First-principles data

Calculations on ordered Cd₀.₂₅Zn₀.₇₅Se₀.₂₅Te₀.₇₅ in No. 160 with PET-OMAD-S (machine-learned potential) yield an incompressibility of 49 GPa. With DD-PBE0, we obtain for ordered AlAs₀.₅Sb₀.₅ in No. 115 (-1.5% uniaxial strain along [110]) a calculated direct band gap of 1.105 eV. Calculations on ordered In₀.₅Ga₁.₅STe₂ in No. 1 with TASK yield an electron effective mass m* of 0.38 m_0. Calculations on ordered Ba₀.₅Sr₀.₅Au₂O₂ in No. 119 with DFT (r2SCAN) yield a harmonic mean of the directional hole effective masses of 0.417 m_0 and a maximum zone-centre phonon frequency ω_max of the modelled cell of 545.2 cm⁻¹. Calculations on ScHf₃N₂S₂ in No. 156 with hybrid DFT (HSE06) yield a ΔEf of -1.72 eV atom⁻¹. Calculations on TiNb₂GaC₃ in No. 160 with DFT (r2SCAN) yield a volume per atom of 12.2 Å^3/atom. Calculations on TaCo2Al in Fm-3m (-2.25% uniaxial strain along [110]) with hybrid DFT (HSE06) yield a volume per atom of 12.9 Å^3/atom. With PET-MAD-S 1.6 (machine-learned potential), we obtain for In2Al2PAs3 in P3m1 (+2.4% biaxial strain in the (10-10) plane) (remark: without LO-TO splitting) a highest phonon wavenumber at q = 0 (without LO–TO splitting) of 407 cm⁻¹. Calculations on Zr₄RuCu in No. 123 with SevenNet-0 (machine-learned potential) yield an elastic modulus C44 of 11.73 GPa, a ν_VRH of 0.433, a longitudinal acoustic velocity (polycrystalline average) of 4.155 km s⁻¹, a speed of sound (shear waves, polycrystal) of 1.432 km s⁻¹ and an elastic-constant Debye temperature TD of 179.6 K. With DFT (r2SCAN), we obtain for ScGaZnO₄ in No. 160 (+1.5% biaxial strain in the (0001) plane) an E_strain of 4.685 meV/atom and an average in-plane stress (tensile positive) of 4.313 GPa. With DFT (PBEsol), we obtain for Cu4SiP in R-3m a lowest zone-center optical phonon frequency (negative if imaginary) of 79.52 cm⁻¹, an ab-plane electron-phonon resistivity at 300 K of 6.489 micro-ohm cm, a ρph(300 K) along c of 7.510 micro-ohm cm, an electron-phonon coupling constant λ of 0.331 and an electronic mean free path ℓ at 300 K of 11.76 nm. Calculations on SrCu₃O₄ in No. 123 with hybrid DFT (HSE06) yield a total magnetic moment per atom of 0.38 μB/atom. With hybrid DFT (HSE06), we obtain for K2SnCl2I4 in C2/m a ΔEf of -1.19 eV atom⁻¹. With SevenNet-l3i5 (machine-learned potential), we obtain for ScNi₂Pb in No. 225 a G_VRH of 32.33 GPa, a Hill Young's modulus EH of 87.48 GPa, an elastic modulus C11 of 118.6 GPa, an elastic modulus C12 of 89.52 GPa, an elastic modulus C44 of 54.71 GPa and a ν_VRH of 0.353. With DFT (r2SCAN), we obtain for AgInSe₂ in No. 166 (+1.5% uniaxial strain along [1-100]) an a-axis lattice constant of 4.003 angstrom, a cell parameter along the c axis of 19.96 angstrom, a crystal density of 6.929 g/cc, a mean nearest-neighbor separation of 2.727 angstrom, a minimum first-shell distance around Se of 2.719 angstrom and a longest Se–neighbour distance in the first coordination sphere of 2.975 angstrom. When AgInSe2 (α-NaFeO2 type, R-3m) is measured, a = 3.947, c = 19.884 Å (300 K, metastable high-pressure phase at 1 bar). When unstrained AgInSe2 (chalcopyrite, I-42d) is measured, the density is 5.81 g/cm³ (X-ray). With hybrid DFT (HSE06), we obtain for Cd₃Ir₂Ag in No. 123 an elastic modulus C33 of 154.0 GPa, an elastic modulus C44 of 76.30 GPa and a ν_VRH of 0.342. Calculations on GeHfO₄ in No. 65 with DFT (r2SCAN) yield a harmonic mean of the directional hole effective masses of 1.722 m_0. Calculations on CaSbN in No. 11 with hybrid DFT (HSE06) yield a lowest zone-center optical phonon frequency (negative if imaginary) of 84.20 cm⁻¹. With DFT (r2SCAN), we obtain for NbRuP in No. 216 a calculated direct band gap of 1.841 eV. With DFT (r2SCAN), we obtain for rock-salt SrO in Fm-3m (-0.5% uniaxial strain along [110]) a crystal density of 4.995 g/cc, a mean nearest-neighbor separation of 2.580 angstrom, a minimum first-shell distance around Sr of 2.580 angstrom, a longest Sr–neighbour distance in the first coordination sphere of 2.587 angstrom and a mean transverse normal strain of 0.119 %. Experiment gives unstrained SrO (rock salt, Fm-3m) a density of 4.99 g/cm³ (300 K, X-ray density). Calculations on VSe₂ in No. 194 (on the lattice of VS2) with DFT-LDA yield a calculated Eg of 0.00 eV. Calculations on YMnCo4 in F-43m with LDA+U+SOC yield a total magnetic moment per atom of 1.49 μB/atom. Calculations on Cu2InGaTe2Se2 in P1 with DFT (r2SCAN) yield a lowest zone-center optical phonon frequency (negative if imaginary) of 58.21 cm⁻¹. Calculations on MnAl5 in P-62m (+1% biaxial strain in the (0001) plane) with DFT (r2SCAN) (remark: without LO-TO splitting) yield a highest phonon wavenumber at q = 0 (without LO–TO splitting) of 419 cm⁻¹.